DFT results

Calculations on Hg7Se3Te4 [R3m, rhombohedral] with PET-MAD-S 1.6 (machine-learned potential) (remark: without LO-TO splitting) yield a highest Γ-point phonon frequency of 169 cm⁻¹.
Calculations on MgZrRu4 [F-43m, cubic] (cell parameters taken from MgZrFe4) with r2SCAN (remark: without LO-TO splitting) yield a highest Γ-point phonon frequency of 393 cm⁻¹.
Calculations on Ga4N2PAs [Pmm2, orthorhombic] with PBEsol (remark: without LO-TO splitting) yield a highest Γ-point phonon frequency of 518 cm⁻¹.
Calculations on Rb2YScSe4 [P2/m] (+2.4% uniaxial strain along [001], other dimensions held) with PBEsol (remark: without LO-TO splitting) yield a highest Γ-point phonon frequency of 241 cm⁻¹.
Calculations on In3AlP3Sb [Pmm2] (+1% biaxial strain in the (100) plane) with HSE06 (remark: without LO-TO splitting) yield a highest Γ-point phonon frequency of 382 cm⁻¹.
With LDA, we obtain for NbIrPb [F-43m, cubic] (remark: without LO-TO splitting) a highest Γ-point phonon frequency of 186 cm⁻¹.
Calculations on WAlO4 [C2/m, monoclinic] (-0.5% biaxial strain parallel to (010)) with PBEsol (remark: without LO-TO splitting) yield a highest Γ-point phonon frequency of 885 cm⁻¹.
Calculations on germanium carbide [P-6m2, hexagonal] (-3% biaxial (0001) strain at constant perpendicular cell length) with GFN1-xTB (tight binding) (remark: without LO-TO splitting) yield a highest Γ-point phonon frequency of 950 cm⁻¹.
Calculations on HfPt3S8 [P-3m1, trigonal] (+3% biaxial (0001) strain at constant perpendicular cell length) with rVV10 (remark: without LO-TO splitting) yield a highest Γ-point phonon frequency of 308 cm⁻¹.
Calculations on AuGaSe2 [P42/m, tetragonal] (+2% biaxial (110) strain at constant perpendicular cell length) with HSE06 (remark: without LO-TO splitting) yield a highest Γ-point phonon frequency of 285 cm⁻¹.
With rVV10, we obtain for ThSe2Cl2 [C2/m, monoclinic] (+1.5% biaxial strain parallel to (001)) (remark: without LO-TO splitting) a highest Γ-point phonon frequency of 263 cm⁻¹.
With r2SCAN+D3(BJ), we obtain for Sc2WN4 [Fddd] (remark: without LO-TO splitting) a highest Γ-point phonon frequency of 960 cm⁻¹.